| Formula | Space group | Case | Functional | Remark | Result |
|---|---|---|---|---|---|
| CsCoS2 | R3m | on the lattice of CsIrS2 | hybrid DFT (HSE06) | - | electron effective mass 0.58 m₀ |
| CsAgCdSe2 | I-4m2 | on the lattice of CsAgCdTe2 | mBJ | - | absorption edge at α = 10 μm⁻¹ 3.429 eV; power reflection coefficient at 589 nm 16.64 %; real refractive index (589 nm) 2.364; absorption index k at 589 nm 0.163; real refractive index (193 nm) 1.850; absorption index k at 193 nm 1.814 |
| Au2HPSe4 | P1 | - | PBEsol+D3(BJ) | doubtful | electron effective mass 0.87 m₀ |
| HfYNO2 | I212121 | - | MS2 | doubtful: it includes the strain energy of another functional's geometry | E_f -2.9 eV/atom |